[DFT-PBE] Fe4Ni (I4/m): unit cell dimension a = 6.369 angstrom, unit cell dimension c = 2.878 angstrom, theoretical density = 8.025 g/cc, average nearest-neighbour interatomic distance = 2.470 angstrom, shortest interatomic contact = 2.465 angstrom
[DFT-PBE] CuAu-type NaBi: density of states within about 0.2 eV of the Fermi energy = 0.380 states/eV per atom, average band velocity magnitude at E_F = 10.17 10⁵ m/s